DD-r²SCAN + one-dimensional multiphonon theory with HSE06 coupling predicts that a Zn-site vacancy in zinc telluride (μ_tot(q = 0) = 0 μB, μ_tot(q = -1) = 1 μB) (remark: the spin is unsure; one vibration describes it poorly; other routes probably dominate; such values missed their lab check badly, and real capture can be far faster) has a direct multiphonon-emission cross section for conduction-band electron capture at 300 K, q = 0 of 2.7e-20 cm².

transition-state theory on r²SCAN+rVV10 gives the ligand transfer F* + SiCl3(CH3) → Cl* + SiFCl2(CH3), which hands Cl to a top Zn atom (originally bonded to 5 F) on ZnF2(110) (1.65 nm² cell) (remark: this method missed its lab check on barriers) a log10 of the rate of passing over the activation barrier in s⁻¹ per available site, gas reactant at 1 Torr, 150 °C of 2.2, a log10 of the rate of passing over the activation barrier in s⁻¹ per available site, gas reactant at 1 Torr, 250 °C of 1.9, a log10 of the rate of passing over the activation barrier in s⁻¹ per available site, gas reactant at 1 Torr, 350 °C of 1.6, a log10 of the rate constant (s⁻¹) from the adsorbed state at 150 °C of 2.3, a log10 of the rate constant (s⁻¹) from the adsorbed state at 250 °C of 4.1 and a log10 of the rate constant (s⁻¹) from the adsorbed state at 350 °C of 5.4.